## homoepitaxial Al adatom on fcc Al(331), unreconstructed surface
PBEsol + transition-state theory with r2SCAN vibrations results
remark: the same calculation in r2SCAN missed its lab check
log10 of the defect's own diffusion coefficient in cm²/s at 300 °C (across [-110]): -8.7
log10 of the surface mass-transport diffusivity δD in cm³/s at 100 °C (across [-110]): -23.6
log10 of the surface mass-transport diffusivity δD in cm³/s at 300 °C (across [-110]): -18.7
log10 of the surface mass-transport diffusivity δD in cm³/s at 400 °C (across [-110]): -17.4

## Ru(0001) surface with a monolayer of hydrogen adsorbed at fcc hollow sites, N atom (in C8H25MoN4; bonded to 2 C and Mo; N-C 1.45 Å, N-Mo 1.97 Å; one of 2 alike) of reacted Mo(NMe2)4 (turned into C8H25MoN4 (with H from the slab, on Ru)), areal coverage of 0.99 per square nanometer
PBEsol ΔSCF on r2SCAN+rVV10 geometries results
remark: its lab check passed, but had no case like this; other products may be lower
core-level N 1s binding energy (from the Fermi level, calibrated to one measured line): 398.44 eV